Simulation summary

Li2PdH4 (Cmce, no. 64) was studied in G0W0 with spin-orbit coupling, where its theoretical VBM–CBM gap equals 1.83 eV.
Within HSE06 hybrid DFT, AgRh(CO3)2 (P-31c, no. 163) is found to have a theoretical VBM–CBM gap of 3.34 eV.
TlAg2Te2 (I4/mmm, no. 139) was studied in r2SCAN meta-GGA, where its theoretical VBM–CBM gap equals 0.00 eV.
Within HSE06 hybrid DFT, LuBi2O4Br (P4/mmm, no. 123) is found to have a theoretical VBM–CBM gap of 2.38 eV.
PtGeTe (Pca21, no. 29) was studied in HSE06 hybrid DFT, where its theoretical VBM–CBM gap equals 0.33 eV.
WMoTe2 (P-6) was studied in r²SCAN+rVV10, where its theoretical VBM–CBM gap equals 0.00 eV.
Within HSE06 hybrid DFT, Ruddlesden–Popper Cs2SnI2Cl2 (I4/mmm, no. 139) is found to have a theoretical VBM–CBM gap of 2.02 eV. Experimentally, it has an optical gap of 2.62 eV (powder, diffuse reflectance).
Within HSE06 hybrid DFT, LiBrO3·H2O (P1, no. 1) is found to have a theoretical VBM–CBM gap of 5.26 eV.
Within DD-r²SCANH, LiB3 (I4/mcm, no. 140) is found to have a theoretical VBM–CBM gap of 1.69 eV.
LiGeClF2 (P21/m) was studied in HSE06 hybrid DFT, where its theoretical VBM–CBM gap equals 5.58 eV.
Within r²SCAN+D4, ZnNH (zinc imide) (P213, no. 198) is found to have a theoretical VBM–CBM gap of 1.94 eV.
Within r2SCAN meta-GGA, NaSeCN (R3m, no. 160) is found to have a theoretical VBM–CBM gap of 3.57 eV.